* Nb2NiRuSn2 (I-42d, #122): DFT (r2SCAN) basal-plane hole effective mass 0.47 m_e, hole effective mass along c 0.80 m_e
* C12H10CoN8 (P-1, #2): r2SCAN+rVV10 hole effective mass along the a axis 4.1 m_e
* NaZnHP2O7 (P-1, #2): DFT (r2SCAN) effective mass of holes at 10° to the b-axis 2.1 m_e, hole eff. mass (16° from c) 14 m_e, mh at 5° to the (100) plane normal 36 m_e
* C34H31NO2 (P1, #1): r2SCAN+rVV10 hole mass 9° off [011] 7.0 m_e, hole mass 6° off [01−1] 11 m_e, mh at 4° to the (100) plane normal 24 m_e
* MgWO4 (Pbcn, #60): DFT (r2SCAN) hole effective mass along the b axis 1.9 m_e, hole effective mass along c 2.2 m_e, hole effective mass along the a axis 8.8 m_e
* RbTlAgCl6 (C2, #5): r2SCAN+rVV10 hole effective mass along the b axis 18 m_e, hole mass 19° off [101] 27 m_e
* WMo2S6 (P-6m2, #187): r2SCAN+rVV10 basal-plane hole effective mass 0.75 m_e, hole effective mass along c 2.6 m_e
* BaIn2ThTe4 (P2/m, #10): r2SCAN+rVV10 hole eff. mass (4° from c) 0.20 m_e, hole effective mass along the b axis 0.30 m_e, mh at 4° to the (100) plane normal 0.39 m_e
* C5H4Br13Cu5N (P-1, #2): r2SCAN+rVV10 effective mass of holes at 9° to the b-axis 3.0 m_e, hole eff. mass (10° from ab-plane normal) 15 m_e
* SmSF (P4/nmm, #129): DFT (r2SCAN) basal-plane hole effective mass 0.44 m_e, hole effective mass along c 6.8 m_e
* C8H6Br2CdN4 (Cmcm, #63): r2SCAN+rVV10 hole effective mass along c 0.57 m_e, hole effective mass along the b axis 23 m_e, hole effective mass along the a axis 30 m_e
* Rb3In3RuO8 (R-3m, #166): DFT (r2SCAN) basal-plane hole effective mass 10 m_e
* C10H8N2O4 (C2/c): r2SCAN+rVV10 hole mass 5° off [10−1] 3.7 m_e, hole mass 21° off [101] 13 m_e, hole effective mass along the b axis 23 m_e
* Cs6HgCl8 (R-3, #148): r2SCAN+rVV10 hole effective mass along c 50 m_e
* Cs2Hg2I4Br2·H2O (Pc, #7): r2SCAN+rVV10 hole mass 22° off [101] 1.1 m_e, hole mass 12° off [10−1] 4.6 m_e, hole effective mass along the b axis 18 m_e
* Ni(NH3)2Br2 (C2/m, #12): r2SCAN+U+rVV10 hole effective mass along c 1.6 m_e, hole effective mass along the b axis 4.1 m_e, hole effective mass along the a axis 50 m_e
* C24H20BCs (I-42m, #121): r2SCAN+rVV10 basal-plane hole effective mass 24 m_e, hole effective mass along c 26 m_e
* RbReF6 (R-3m): DFT (r2SCAN) basal-plane hole effective mass 24 m_e, hole effective mass along c 35 m_e
* SrSe3 (P-42_1m, #113): r2SCAN+rVV10 basal-plane hole effective mass 1.5 m_e, hole effective mass along c 3.3 m_e
* K5AgO2Cl2 (Cmmm, #65): r2SCAN+rVV10 hole effective mass along c 1.4 m_e, hole effective mass along the a axis 4.6 m_e, hole effective mass along the b axis 6.3 m_e
* Tl2ZrI2Cl4 (C2/m, #12): r2SCAN+rVV10 hole eff. mass (2° from c) 0.38 m_e, hole effective mass along the b axis 4.4 m_e, mh at 2° to the (100) plane normal 5.9 m_e
* CoMnO4 (C2/m, #12): r2SCAN+U+rVV10 hole mass 3° off [10−1] 1.4 m_e, hole effective mass along the b axis 2.7 m_e, hole eff. mass (22° from ab-plane normal) 4.4 m_e
* K3Tb(PO4)2 (P2_1/m, #11): DFT (r2SCAN) hole band mass in a direction inclined at 4° to [100] 7.4 m_e, hole effective mass along the b axis 10 m_e, hole eff. mass (4° from ab-plane normal) 17 m_e
* TaO2 (P2_1/c, #14): DFT (r2SCAN) hole mass 5° off [101] 0.96 m_e, hole mass 5° off [10−1] 2.8 m_e, hole effective mass along the b axis 3.5 m_e